Calculated properties

| Formula | Space group | System | Functional | Result |
|---|---|---|---|---|
| rhombohedral RbIn₂AcBr₆ | R3 | - | r2SCAN+rVV10 | field gradient Vzz (Rb) 3.53 ×10²¹ V/m²; field gradient's asymmetry (Rb) 0.00; quadrupole coupling size (Rb) 11.4 MHz; highest NQR line (Rb) 5.71 MHz; field gradient Vzz (Ac) 9.75 ×10²¹ V/m²; field gradient's asymmetry (Ac) 0.00 |
| monoclinic C₁₀H₈Hg₂N₆S₄ | C2/c | - | r2SCAN+rVV10 shifted to the HSE06 gap | refractive index at long wavelengths 1.93; electronic permittivity 3.72; refractive index at 589 nm 1.99; birefringence at long wavelengths 0.157; birefringence at 589 nm 0.189; Abbe number 20 |
| triclinic RbPtF₆ | P-1 | - | r2SCAN | field gradient Vzz (Rb) -2.28 ×10²¹ V/m²; field gradient's asymmetry (Rb) 0.75; quadrupole coupling size (Rb) 7.37 MHz; highest NQR line (Rb) 4.01 MHz |
| rhombohedral ordered LaSb₀.₅P₀.₅ | R-3m | - | r2SCAN+rVV10 | mean Bader basin volume (La) 23.4 Å³; mean Bader basin volume (Sb) 42.8 Å³; mean Bader basin volume (P) 34.5 Å³ |
| cubic Cs₂PdF₆ | Fm-3m | - | r2SCAN shifted to the HSE06 gap | onset of direct absorption at 10 per μm 6.36 eV; direct absorption at 589 nm 0.00 per μm; efficiency of an ideal solar cell 0.5 μm thick by direct absorption 0.0 % |
| rhombohedral Tl₆PbCl₈ | R-3 | - | r2SCAN shifted to the HSE06 gap + spin-orbit coupling | refractive index at long wavelengths 2.13; electronic permittivity 4.54; refractive index at 589 nm 2.24; birefringence at long wavelengths 0.012; birefringence at 589 nm 0.019; Abbe number 14 |
| monoclinic RbScAs₂O₇ | P2₁/c | - | HSE06 | theoretical least direct gap 5.90 eV; theoretical band gap with spin-orbit coupling 5.84 eV |
| monoclinic Na₂ThPa₂Te₆ | C2/m | - | r2SCAN+rVV10 | field gradient Vzz (Na) -0.04 ×10²¹ V/m²; field gradient's asymmetry (Na) 0.64; quadrupole coupling size (Na) 0.108 MHz; highest NQR line (Na) 0.058 MHz; field gradient Vzz (Th) -2.24 ×10²¹ V/m²; field gradient's asymmetry (Th) 0.18 |
| hexagonal Rb₂Ni₃S₄ | P6₃/mmc | - | r2SCAN | electrons per atom (filled shells, Rb 4p) 6.0; band centre from the valence band top (filled shells, Rb 4p) -11.55 eV; electrons per atom (filled shells, Ni 3d) 8.7; band centre from the valence band top (filled shells, Ni 3d) -1.54 eV; electrons per atom (filled shells, S 3p) 4.8; band centre from the valence band top (filled shells, S 3p) -3.70 eV |
| hexagonal Tl₃OAt | P6₃/mmc | - | r2SCAN+rVV10 | electrons per atom (filled shells, At 6p) 5.1; band centre from the valence band top (filled shells, At 6p) -2.00 eV |
| triclinic sodium orthotitanate | P-1 | - | r2SCAN | elastic constant (C45) 2.4 GPa; elastic constant (C46) -0.8 GPa; elastic constant (C56) 0.4 GPa |
| monoclinic C₁₆H₂₀Cl₂N₄O₄ | C2 | - | r2SCAN+rVV10 | distance to the next valence band 0.01 eV |
| YScHf2As4 | P2/m | - | r2SCAN | nearest neighbours (Hf–As) 2.70 Å; nearest neighbours (Sc–As) 2.77 Å; nearest neighbours (Y–As) 2.82 Å |
| hexagonal Ca₂AuZn₂P₃ | P6₃/mmc | - | r2SCAN | bulk modulus 76 GPa |
| trigonal Hf₃C₂N | P-3m1 | - | r2SCAN | bulk modulus 256 GPa |
| hexagonal BaAlGe | P-6m2 | - | r2SCAN | bulk modulus 48 GPa |
| tetragonal ScNiRhSi₂ | I-4m2 | - | r2SCAN | electrons per atom (filled shells, Si 3p) 3.0; band centre from the Fermi level (filled shells, Si 3p) -4.15 eV |
| rhombohedral LaCuPI | R-3m | - | HSE06 | theoretical band gap 1.43 eV |
| orthorhombic YMnIr | Imma | 193Ir Mössbauer spectrum | r2SCAN | isomer shift against Ir metal (Ir) 1.15 mm/s |
| monoclinic ordered Cs₀.₅Rb₀.₅TlBr₂ | P2/m | - | HSE06 | theoretical least direct gap 4.01 eV; theoretical band gap with spin-orbit coupling 3.69 eV; theoretical least direct gap with spin-orbit coupling 3.79 eV |
| tetragonal BaZn₉Al₂ | I4₁/amd | - | r2SCAN | nearest neighbours (Zn–Al) 2.64 Å; nearest neighbours (Ba–Zn) 3.38 Å |
| LaMgN3 | P-1 | - | r2SCAN | mean Bader charge (La) 1.80 e; mean Bader charge (Mg) 1.68 e; mean Bader charge (N) -1.16 e |
| monoclinic Y₂RuGe | P2₁/m | - | r2SCAN | states at the Fermi level per eV per atom of its element (Y 4d) 0.43; states at the Fermi level per eV per atom of its element (Ru 4d) 0.43; states at the Fermi level per eV per atom of its element (Ge 4s) 0.026; states at the Fermi level per eV per atom of its element (Ge 4p) 0.27 |
| orthorhombic vanadium hemicarbide | Pnma | - | r2SCAN | reflectance (450 nm) 54 %; reflectance (550 nm) 56 %; reflectance (633 nm) 57 %; reflectance (650 nm) 57 % |